* CaVO2 (C2/m): PBEsol lattice constant a 5.405 Å, lattice constant b 3.224 Å, lattice constant c 5.389 Å
* InAl4P4As (Imm2): HSE06 lattice constant a 3.952 Å, lattice constant b 3.961 Å, lattice constant c 28.02 Å, density 3.193 g/cm³, mean distance to the nearest neighbour 2.404 Å, shortest distance between two atoms 2.376 Å
* Ag2PbTe3 (Cm): PBEsol lattice constant a 7.844 Å, lattice constant b 13.69 Å, lattice constant c 4.631 Å, density 6.679 g/cm³, mean distance to the nearest neighbour 2.751 Å, mean distance from Ag to its 4 nearest neighbours 2.727 Å
* CsYZnTe3 (Cmcm), substitutional Ca impurity at the Y site, 1 out of 6: r²SCAN lattice constant a 4.372 Å, lattice constant b 17.21 Å, lattice constant c 11.78 Å, mean distance from the doped site to its 6 nearest neighbours 3.154 Å, change in volume per atom -0.060 %
* Ta2W3MoN6 (P3m1): r²SCAN lattice constant a 3.000 Å, lattice constant c 18.70 Å
* CoCu8 (I4/mmm): r²SCAN lattice constant a 7.589 Å, lattice constant c 3.587 Å, density 9.119 g/cm³, mean distance to the nearest neighbour 2.529 Å, shortest distance between two atoms 2.529 Å
* barium zincate (BaZnO2) (Cmcm): r²SCAN lattice constant a 3.478 Å, lattice constant b 11.98 Å, lattice constant c 5.946 Å
* Ho2O3 (P-3m1): PBEsol (remark: not the ground state) lattice constant a 3.621 Å, lattice constant c 5.759 Å, density 9.595 g/cm³, mean distance to the nearest neighbour 2.250 Å, shortest distance between two atoms 2.182 Å; vs expt.: Ho2O3 (Ia-3): density 8.41 g/cm³
* La2FeAlO6 (C2/m): PBEsol lattice constant a 9.420 Å, lattice constant b 5.427 Å, lattice constant c 5.489 Å, β of the conventional cell 125.5 °
* Bi5SbTe9 (P3m1): r2SCAN+D3(BJ) lattice constant a 4.375 Å, lattice constant c 31.36 Å
* MgRhZn (I4mm), substitutional Sn impurity at the Zn site, 1 out of 9: r²SCAN lattice constant a 3.128 Å, lattice constant c 9.367 Å, mean distance from the doped site to its 14 nearest neighbours 2.907 Å, change in volume per atom 2.511 %
* InTaO4 (C2/m): HSE06 lattice constant a 13.25 Å, lattice constant b 3.880 Å, lattice constant c 6.940 Å, density 7.020 g/cm³, mean distance to the nearest neighbour 1.942 Å, β of the conventional cell 107.4 °
* Fe3AuO (Cmcm), substitutional B impurity at the O site, 1 out of 6: r²SCAN lattice constant a 2.790 Å, lattice constant b 10.19 Å, lattice constant c 8.761 Å, mean distance from the doped site to its 6 nearest neighbours 2.031 Å, change in volume per atom -0.129 %
* Mg2HgS3 (Fdd2): HSE06 lattice constant a 8.115 Å, lattice constant b 24.34 Å, lattice constant c 11.51 Å
* titanium monotelluride (TiTe) (Pnma), substitutional P impurity at the Te site, 1 out of 16: r²SCAN lattice constant a 6.736 Å, lattice constant b 3.764 Å, lattice constant c 6.708 Å, mean distance from the doped site to its 6 nearest neighbours 2.604 Å, change in volume per atom -1.408 %
* MgHg2S3 (Cmc21): r²SCAN lattice constant a 12.37 Å, lattice constant b 7.148 Å, lattice constant c 6.752 Å, density 5.805 g/cm³, mean distance to the nearest neighbour 2.485 Å, mean distance from Mg to its 4 nearest neighbours 2.445 Å
* La2Ru2Cd (Immm): r²SCAN lattice constant a 4.674 Å, lattice constant b 5.847 Å, lattice constant c 8.460 Å, density 8.509 g/cm³, mean distance to the nearest neighbour 2.772 Å, mean distance from Cd to its 4 nearest neighbours 2.858 Å
* YSc4In3N8 (Cm), substitutional P impurity at the N site (site 7 of 8), 1 out of 16: r²SCAN lattice constant a 10.46 Å, lattice constant b 4.672 Å, lattice constant c 9.347 Å, mean distance from the doped site to its 6 nearest neighbours 2.494 Å, change in volume per atom 4.009 %
* CoSn2 (I4/mcm), Pt substituting for Co, 1 in 8: r²SCAN lattice constant a 6.345 Å, lattice constant c 5.477 Å, mean distance from the doped site to its 10 nearest neighbours 2.802 Å, change in volume per atom 2.018 %
* TlSe-type InGaTe2, substitutional Se impurity at the Ga site, 1 out of 8: r²SCAN lattice constant a 8.506 Å, lattice constant c 6.854 Å, mean distance from the doped site to its 4 nearest neighbours 2.834 Å, change in volume per atom 0.078 %
* AgCu7 (P2/m), substitutional Li impurity at the Cu site (site 5 of 5), 1 out of 28: r²SCAN lattice constant a 4.476 Å, lattice constant b 2.608 Å, lattice constant c 8.549 Å, mean distance from the doped site to its 12 nearest neighbours 2.602 Å, change in volume per atom 0.196 %
* cobalt monogermanide (CoGe) (Pnma): r²SCAN lattice constant a 5.356 Å, lattice constant b 3.142 Å, lattice constant c 6.097 Å, density 8.517 g/cm³, mean distance to the nearest neighbour 2.324 Å, shortest distance between two atoms 2.324 Å; vs expt.: CoGe (Ni3Sn4 type, C2/m): density 8.24 g/cm³ (pycnometric)
* TiPtAl5 (P4/mmm), substitutional Ge impurity at the Al site (12-fold site), 1 out of 20: r²SCAN lattice constant a 4.175 Å, lattice constant c 6.559 Å, mean distance from the doped site to its 12 nearest neighbours 2.863 Å, change in volume per atom -0.003 %
* Nb3Mo2Ru, (010) slab, approx. thickness: 14 Å, orientation: {110} (parent cubic basis): PBEsol lattice constant a 4.492 Å, lattice constant b 6.350 Å, mean distance to the nearest neighbour 2.682 Å, height between the outermost atoms 11.13 Å
* rocksalt lead telluride, substitutional Zn impurity at the Pb site, 1 out of 16: r²SCAN lattice constant a 6.548 Å, change in volume per atom 0.554 %
* TiMnS4 (P2/m): r2SCAN+rVV10 lattice constant a 5.803 Å, lattice constant b 3.377 Å, lattice constant c 6.184 Å, density 3.328 g/cm³, mean distance to the nearest neighbour 2.361 Å, β of the conventional cell 108.0 °
* Ti8C4O3 (C2/m): r²SCAN lattice constant a 8.569 Å, lattice constant b 8.603 Å, lattice constant c 6.043 Å
* MgZn7O8 (C2/m): HSE06 lattice constant a 10.00 Å, lattice constant b 3.018 Å, lattice constant c 10.45 Å
* Ba2SnTiO6 (Fm-3m), substitutional Ga impurity at the Ti site, 1 out of 4: r²SCAN lattice constant a 8.139 Å, mean distance from the doped site to its 6 nearest neighbours 2.016 Å, change in volume per atom 0.284 %
* BaInGa2Ge (C2), Si substituting for Ge, 1 in 5: r²SCAN lattice constant a 6.799 Å, lattice constant b 10.56 Å, lattice constant c 4.772 Å, mean distance from the doped site to its 5 nearest neighbours 2.698 Å, change in volume per atom -0.625 %
* Al4As3Sb (I-42m): r²SCAN lattice constant a 5.805 Å, lattice constant c 11.59 Å
* Al4PAs3 (P-4m2): r²SCAN lattice constant a 3.981 Å, lattice constant c 11.24 Å